{"compound": "alpha-Bi2O3", "space_group": "P21/c", "method": "r2SCAN meta-GGA", "averaged Bi self-IFC [N/m]": 211, "averaged O self-IFC [N/m]": 128}
{"compound": "Tm2Ge2O7", "space_group": "P41212", "method": "r2SCAN meta-GGA", "√⟨u²⟩ per Cartesian component for Tm at 298 K [angstrom]": 0.063, "√⟨u²⟩ per Cartesian component for Ge at 298 K [angstrom]": 0.063, "√⟨u²⟩ per Cartesian component for O at 298 K [angstrom]": 0.087}
{"compound": "LaY3Se6 (lanthanum yttrium selenide)", "space_group": "P21/m", "method": "r²SCAN+rVV10", "√⟨u²⟩ per Cartesian component for La at 298 K [angstrom]": 0.087, "√⟨u²⟩ per Cartesian component for Y at 298 K [angstrom]": 0.092, "√⟨u²⟩ per Cartesian component for Se at 298 K [angstrom]": 0.091}
{"compound": "TiV3O9 (titanium vanadium oxide)", "space_group": "Cc", "method": "r²SCAN+U and HSE06", "11 component of the elastic stiffness tensor in Voigt notation [GPa]": 67.3, "12 component of the elastic stiffness tensor in Voigt notation [GPa]": 28.0, "13 component of the elastic stiffness tensor in Voigt notation [GPa]": 11.6, "22 component of the elastic stiffness tensor in Voigt notation [GPa]": 93.5, "23 component of the elastic stiffness tensor in Voigt notation [GPa]": 36.9, "33 component of the elastic stiffness tensor in Voigt notation [GPa]": 73.9}
{"compound": "CsAlCl4 (caesium tetrachloroaluminate)", "space_group": "Pnma", "method": "r²SCAN+rVV10", "frequency of the highest phonon mode [cm⁻¹]": 537, "ωLO,max at Γ [cm⁻¹]": 537}
{"compound": "3R-WSe2", "space_group": "R3m", "system": "holes", "method": "HSE06 + spin-orbit coupling", "thermoelectric power (TEP) at 600 K with doping of 1e+18 per cubic centimetre [μV/K]": 614, "thermoelectric power (TEP) at 600 K with doping of 1e+19 per cubic centimetre [μV/K]": 416, "thermoelectric power (TEP) at 600 K with doping of 1e+20 per cubic centimetre [μV/K]": 226, "thermoelectric power (TEP) at 600 K with doping of 1e+21 per cubic centimetre [μV/K]": 64}
{"compound": "In1 Sb2 Se3", "space_group": "P-3m1", "method": "r²SCAN+rVV10", "ΔEf [eV atom⁻¹]": -0.4}
{"compound": "SrSi7N10", "space_group": "Pc", "method": "r2SCAN meta-GGA", "remark": "without LO-TO splitting", "highest-frequency Γ mode without LO–TO splitting [cm⁻¹]": 1189}
{"compound": "TiFeRhAl intermetallic", "space_group": "F-43m", "system": "n-type carriers", "method": "r²SCAN + spin-orbit coupling", "remark": "The undoped crystal's own electrons and holes change the coefficient by 10 μV/K or more up to 10¹⁸ per cm³ at 300 K, up to 10¹⁹ at 600 K and up to 10²⁰ at 900 K, and the second set's often at heavier doping and lower temperature too. Those values, of which some even have their sign reversed, hang on the gap, and on giving electrons and holes the same relaxation time. HSE06 gives these bands a gap of 1.28 eV", "peak τ-scaled power factor σS²/τ at 300 K [×10¹⁰ W/(m K² s)]": 48, "peak τ-scaled power factor σS²/τ at 600 K [×10¹⁰ W/(m K² s)]": 84, "peak τ-scaled power factor σS²/τ at 900 K [×10¹⁰ W/(m K² s)]": 110}
{"compound": "filled skutterudite YbFe4P12", "method": "r2SCAN meta-GGA", "mean atomic volume [Å3/atom]": 14}
{"compound": "SrFe2IrO6(O2)", "space_group": "P-1", "method": "r²SCAN+U", "remark": "has imaginary modes; without LO-TO splitting", "highest-frequency Γ mode without LO–TO splitting [cm⁻¹]": 894}
{"compound": "Y5P4S", "space_group": "I4/m", "method": "r2SCAN meta-GGA", "superconducting transition temperature for μ* = 0.10 [K]": 0.00, "superconducting transition temperature for μ* = 0.16 [K]": 0.00}
{"compound": "ZrTe4 (zirconium telluride)", "space_group": "P4/mcc", "method": "r²SCAN+rVV10", "ΔEf [eV atom⁻¹]": -0.7}
{"compound": "Ca2Al2O5", "space_group": "Fmmm", "system": "at 300 K", "method": "r2SCAN meta-GGA", "heat-carrier mean free path (median) [nm]": 35, "median speed of heat-carrying phonons [km/s]": 4.4, "median heat-carrier lifetime [ps]": 6.0}
{"compound": "Zn3Sn2O7 (zinc tin oxide)", "space_group": "Cmc21", "method": "r2SCAN meta-GGA", "√⟨u²⟩ per Cartesian component for Zn at 298 K [angstrom]": 0.082, "√⟨u²⟩ per Cartesian component for Sn at 298 K [angstrom]": 0.058, "√⟨u²⟩ per Cartesian component for O at 298 K [angstrom]": 0.083}
{"compound": "InGaWO6 (indium gallium tungsten oxide)", "space_group": "P-31c", "method": "r2SCAN meta-GGA", "averaged In self-IFC [N/m]": 210, "averaged Ga self-IFC [N/m]": 269, "averaged W self-IFC [N/m]": 586, "averaged O self-IFC [N/m]": 236}
{"compound": "O7 Si2 Sr1 Ti1", "space_group": "Cmcm", "system": "at 300 K", "method": "r2SCAN meta-GGA", "median velocity of phonons carrying heat along the worst-conducting direction [km/s]": 2.7, "median phonon scattering time for heat-carrying modes in the direction of poorest heat conduction [ps]": 5.1}
{"compound": "C2H10Li2N2O8S2", "space_group": "C2/c", "system": "n-type carriers", "method": "r²SCAN + spin-orbit coupling", "thermoelectric power (TEP) at 300 K with doping of 1e+18 per cubic centimetre [μV/K]": -518, "thermoelectric power (TEP) at 300 K with doping of 1e+19 per cubic centimetre [μV/K]": -321, "thermoelectric power (TEP) at 300 K with doping of 1e+20 per cubic centimetre [μV/K]": -136, "thermoelectric power (TEP) at 300 K with doping of 1e+21 per cubic centimetre [μV/K]": -27}
{"compound": "YCrOTe2", "space_group": "C2/m", "system": "at 600 K", "method": "r2SCAN meta-GGA", "remark": "metallic, and in good metals electrons carry most of the heat; the lattice part leaves out scattering by electrons, so may be too high", "lattice thermal conductivity (κl) along [100] [W/m·K]": 1.5, "lattice thermal conductivity along [010] [W/m·K]": 2.5, "κL,c [W/m·K]": 0.93}
{"compound": "BaSb", "space_group": "P-62m", "method": "r²SCAN + spin-orbit coupling", "remark": "The undoped crystal's own electrons and holes change the coefficient by 10 μV/K or more up to 10¹⁹ per cm³ at 600 K and up to 10²⁰ at 900 K, and the second set's often at heavier doping and lower temperature too. Those values, of which some even have their sign reversed, hang on the gap, and on giving electrons and holes the same relaxation time. r2SCAN usually makes a gap too narrow. HSE06 gives these bands a gap of 0.51 eV", "intrinsic Saa(300 K) [μV/K]": 257, "intrinsic Saa(600 K) [μV/K]": 206, "intrinsic Saa(900 K) [μV/K]": 181, "thermopower S (undoped, c direction, 300 K) [μV/K]": -463, "thermopower S (undoped, c direction, 600 K) [μV/K]": -335, "thermopower S (undoped, c direction, 900 K) [μV/K]": -300}
{"compound": "Na3BO3 (trisodium orthoborate)", "space_group": "P21/c", "system": "at 300 K", "method": "r2SCAN meta-GGA", "50% quantile of the κL-weighted phonon frequency distribution [cm⁻¹]": 62, "90% quantile of the κL-weighted phonon frequency distribution [cm⁻¹]": 210}
{"compound": "BiMgO(PO4)", "space_group": "P21/c", "system": "at 600 K", "method": "r2SCAN meta-GGA", "third- to second-order force ratio F3/F2 in percent at classical thermal displacements": 18, "percent of heat-carrying phonon scattering due to four-phonon processes": 14, "coherences' conductivity κC as a percentage of total lattice thermal conductivity": 36}
{"compound": "In2 S3 Se1 Y2", "space_group": "P3m1", "method": "r²SCAN+rVV10 and r²SCAN", "remark": "signs depend on the cell's orientation", "piezoelectric constant e15 [C/m²]": -0.15, "piezoelectric constant e22 [C/m²]": -0.09, "piezoelectric constant e31 [C/m²]": -0.54, "piezoelectric constant e33 [C/m²]": -1.13}
{"compound": "F1 O3 Sb1 Se1", "space_group": "P21/m", "system": "n-type carriers", "method": "r²SCAN + spin-orbit coupling", "thermoelectric power (TEP) at 900 K with doping of 1e+18 per cubic centimetre [μV/K]": -780, "thermoelectric power (TEP) at 900 K with doping of 1e+19 per cubic centimetre [μV/K]": -581, "thermoelectric power (TEP) at 900 K with doping of 1e+20 per cubic centimetre [μV/K]": -383, "thermoelectric power (TEP) at 900 K with doping of 1e+21 per cubic centimetre [μV/K]": -188}
{"compound": "Na2PdO3", "space_group": "C2/m", "system": "at 600 K", "method": "r2SCAN meta-GGA", "lattice contribution to the thermal conductivity [W/m·K]": 5.1, "isotopically pure lattice thermal conductivity [W/m·K]": 5.2, "phonon thermal conductivity κph in grains of size 100 nm [W/m·K]": 4.3, "lattice thermal diffusivity (D_lat) [mm²/s]": 1.5, "volumetric specific heat at constant volume [MJ/(m³ K)]": 3.53, "heat-capacity-weighted mean anharmonic linewidth relative to frequency (%)": 2.9}
{"compound": "Pt2Te3", "space_group": "R-3m", "method": "r²SCAN+rVV10", "frequency of the highest phonon mode [cm⁻¹]": 180, "phonon band centre [cm⁻¹]": 126, "θD (from mean phonon frequency) [K]": 241, "largest phonon band gap [cm⁻¹]": 0, "phonon zero-point energy EZP [meV/atom]": 23.4, "specific heat capacity at constant volume cV (T = 298 K) [J/(g K)]": 0.156}
{"compound": "B2 Na3 Nd1 O6", "space_group": "P21/c", "method": "r2SCAN meta-GGA", "ε_inf": 2.75, "ionic part of the relative permittivity": 6.97, "index of refraction (n)": 1.66, "birefringence": 0.047, "normal-incidence reflectance below the band gap": 0.061, "electronic contribution to the polarizability [Å³ per formula unit]": 12.9}
{"compound": "Y2Ni2In intermetallic", "space_group": "Cmmm", "method": "r2SCAN meta-GGA", "root-mean-square displacement of yttrium atoms along a at 298 K [angstrom]": 0.087, "root-mean-square displacement of yttrium atoms along b at 298 K [angstrom]": 0.085, "rms thermal displacement of Y atoms parallel to c at 298 K [angstrom]": 0.085, "root-mean-square displacement of nickel atoms along a at 298 K [angstrom]": 0.089, "root-mean-square displacement of nickel atoms along b at 298 K [angstrom]": 0.095, "rms thermal displacement of Ni atoms parallel to c at 298 K [angstrom]": 0.099}
{"compound": "SrSnGeO5", "space_group": "C2/c", "system": "at 600 K", "method": "r2SCAN meta-GGA", "third- to second-order force ratio F3/F2 in percent at classical thermal displacements": 22, "percent of heat-carrying phonon scattering due to four-phonon processes": 18, "coherences' conductivity κC as a percentage of total lattice thermal conductivity": 26}
{"compound": "Ba5Sb4 (barium antimonide)", "space_group": "Cmce", "system": "holes", "method": "HSE06 + spin-orbit coupling", "thermoelectric power (TEP) at 300 K with doping of 1e+18 per cubic centimetre [μV/K]": 469, "thermoelectric power (TEP) at 300 K with doping of 1e+19 per cubic centimetre [μV/K]": 276, "thermoelectric power (TEP) at 300 K with doping of 1e+20 per cubic centimetre [μV/K]": 112, "thermoelectric power (TEP) at 300 K with doping of 1e+21 per cubic centimetre [μV/K]": 1}
{"compound": "DyAl3 intermetallic", "space_group": "P63/mmc", "method": "r2SCAN meta-GGA", "phonon energy at which the cumulative resistivity at 77 K reaches 50% of its total [meV]": 15}
{"compound": "MgCd2Te3", "space_group": "Cc", "method": "r²SCAN + spin-orbit coupling", "intrinsic carrier conc. (T = 900 K) [per cm³]": 1.3e+15}